Computed values

Formula & Space group & System & Method & Remark & Result \\
\hline
Hf2Zr2CN3 & R-3m & - & DFT-r2SCAN & - & density of states N(E) averaged over approximately E_F ± 0.4 eV 0.279 states/eV per atom \\
PuCl3 (plutonium trichloride) & No. 176 & Ca_Pu, 1 in 6 & DFT-PBEsol & doubtful & density of states N(E) averaged over approximately E_F ± 0.4 eV 1.395 states/eV per atom; spin polarisation near the Fermi level 100 % \\
MgRh3B & No. 5 & - & optB86b-vdW & - & density of states N(E) averaged over approximately E_F ± 0.4 eV 0.657 states/eV per atom \\
HfTiIr2Co2Zn2 & No. 115 & V_Co^{0}, 32-atom cell & N12 & - & density of states N(E) averaged over approximately E_F ± 0.4 eV 0.476 states/eV per atom \\
Co3Sn2 & No. 166 & Co_Sn^{0} (6-fold site), 30-atom cell & r2SCAN+rVV10 & - & density of states N(E) averaged over approximately E_F ± 0.4 eV 0.613 states/eV per atom; spin polarisation near the Fermi level -37.70 %; cell spin magnetic moment 30.05 μ_B; maximum spin magnetic moment on a single atom 2.136 μ_B \\
MoIr2Al & P4/mmm & - & HISS & - & density of states N(E) averaged over approximately E_F ± 0.4 eV 0.194 states/eV per atom \\
HfAuAl & No. 187 & V_Hf^{0}, 36-atom cell & DFT-HSE06 & doubtful & density of states N(E) averaged over approximately E_F ± 0.4 eV 0.430 states/eV per atom \\
NbWIr3Co3 & No. 38 & Cu_Ir (site 1 of 2), 1 in 12 & DFT-PBEsol & - & density of states N(E) averaged over approximately E_F ± 0.4 eV 0.706 states/eV per atom; spin polarisation near the Fermi level -3.89 %; cell spin magnetic moment 3.71 μ_B; maximum spin magnetic moment on a single atom 0.809 μ_B \\
Ga7Al3 & P-1 & neutral Ga vacancy (site 1 of 4), 30-atom cell & DFT-PBEsol & - & density of states N(E) averaged over approximately E_F ± 0.4 eV 0.399 states/eV per atom \\
Nb3SnS8 & No. 8 & - & DFT (LDA) & doubtful: the average over energy may be far from the value at the Fermi level itself, and can even change the other way & density of states N(E) averaged over approximately E_F ± 0.4 eV 0.616 states/eV per atom \\
211 MAX phase vanadium aluminum carbide & - & - & DFT-HSE06 & - & density of states N(E) averaged over approximately E_F ± 0.4 eV 0.404 states/eV per atom \\
HfNiAuAl & No. 164 & Ta_Hf, 1 in 8 & DFT-PBEsol & - & density of states N(E) averaged over approximately E_F ± 0.4 eV 0.455 states/eV per atom \\
Ca2RuAg3O6 & No. 12 & Cd_Ag (3-fold site), 1 in 9 & DFT-PBEsol & not the ground state & density of states N(E) averaged over approximately E_F ± 0.4 eV 0.221 states/eV per atom; spin polarisation near the Fermi level -4.65 %; cell spin magnetic moment 7.992 μ_B; maximum spin magnetic moment on a single atom 1.535 μ_B \\
Ti5C3P2 & No. 166 & - & DFT-r2SCAN & - & density of states N(E) averaged over approximately E_F ± 0.4 eV 0.397 states/eV per atom \\
IrSn & No. 164 & - & BLYP & - & density of states N(E) averaged over approximately E_F ± 0.4 eV 0.418 states/eV per atom \\
WCo2Al & No. 123 & Ti_W, 1 in 8 & DFT-HSE06 & - & density of states N(E) averaged over approximately E_F ± 0.4 eV 0.286 states/eV per atom \\
Sc2IrInO8 & No. 65 & Li_i^{0}, 24-atom cell & MVS & - & density of states N(E) averaged over approximately E_F ± 0.4 eV 0.349 states/eV per atom \\
Ti4As3 & No. 220 & As_Ti^{0}, 28-atom cell & rMS-RPBEl & - & density of states N(E) averaged over approximately E_F ± 0.4 eV 0.683 states/eV per atom \\
Co3GaAl2Zn & No. 12 & - & DFT-PBEsol & - & density of states N(E) averaged over approximately E_F ± 0.4 eV 0.535 states/eV per atom; spin polarisation near the Fermi level 5.95 %; maximum spin magnetic moment on a single atom 0.202 μ_B \\
TaNb4VC3 & No. 156 & Ta_V^{0}, 36-atom cell & TM & - & density of states N(E) averaged over approximately E_F ± 0.4 eV 0.454 states/eV per atom \\
TiAu2Sn & P4/mmm & neutral Ti-on-Au antisite, 32-atom cell & AM05 & - & density of states N(E) averaged over approximately E_F ± 0.4 eV 0.746 states/eV per atom \\
TaAl7 & No. 225 & V_Al^{0} (next to 12 Al), 64-atom cell & DFT-r2SCAN & - & density of states N(E) averaged over approximately E_F ± 0.4 eV 0.585 states/eV per atom \\
TiNb2Sb & No. 131 & Pb_Sb, 1 in 8 & DFT-r2SCAN & - & density of states N(E) averaged over approximately E_F ± 0.4 eV 1.028 states/eV per atom \\
Ca3LaPt8 & No. 8 & Sr_Ca (next to 4 Ca and 12 Pt), 1 in 9 & r2SCAN+SOC & - & density of states N(E) averaged over approximately E_F ± 0.4 eV 0.566 states/eV per atom \\